First-principles data

Compound  Symmetry  Functional  Remark  ΔHf [eV atom⁻¹]
VCrW  I4mm, no. 107  r²SCAN+rVV10  -  0.01
Hf8Co2MgAg  I4/mmm  r²SCAN+rVV10  -  -0.14
SrPtAgGe2  I-4m2  DFT-PBEsol  -  -0.55
Sr₄PtAu  P4/mmm, no. 123  DFT-r2SCAN  -  -0.63
ScGaAl2N4  R3m  DFT-PBEsol  -  -1.26
SrCaCu₂Ga₂  P3̄m1, no. 164  MACE-MPA-0 (machine-learned potential)  -  -0.31
HfRe  Pm3̄m, no. 221  vdW-DF3-opt2  -  -0.31
Rb₂MnCl₅Br  I4mm, no. 107  optB88-vdW  doubtful: it includes the strain energy of another functional's geometry  -1.67
Al₂AgCu₅  P4/mmm, no. 123  MS1  -  -0.19
ScPdZnSn  F4̄3m, no. 216  DFT-r2SCAN  -  -0.57
ordered In₀.₇₅Al₀.₂₅Sb  R3m, no. 160  PET-OMAD-S (machine-learned potential)  -  -0.08
La₂Al₂TeSe₃  Pm, no. 6  PET-OMAD-S (machine-learned potential)  -  -1.27
LaTi₂InC  P4/mmm, no. 123  DFT (LDA)  doubtful: it includes the strain energy of another functional's geometry  -0.15
FeTaTe₃  P2₁/m, no. 11  rVV10  -  -0.17
InAl₄As₄Sb  Imm2, no. 44  PET-OMAD-S (machine-learned potential)  -  -0.30
Na₂PtS₂  Immm, no. 71  RPA@r²SCAN  -  -1.06
Rb₂Zn₂PAs  P6̄m2, no. 187  DFT-PBEsol  -  -0.41
Zn₂In₃  P3̄m1, no. 164  DFT-r2SCAN  -  0.08
Zr2TaRu6Zn3  Cmmm  DFT-HSE06  -  -0.45
Ag₃ZrF₇  Cm, no. 8  r²SCAN+D3(BJ)+SOC  doubtful: it includes the strain energy of another functional's geometry  -2.47
Sr₄Pt  P2/m, no. 10  GAM  -  -0.26
Y₂HfN₃  P3̄m1, no. 164  PET-OMAD-S (machine-learned potential)  -  -1.95
InGa₅Sb₆  R3, no. 146  PBEsol+D3  -  -0.11
KNa3N4Cl2  Cm  DFT-r2SCAN  -  -0.87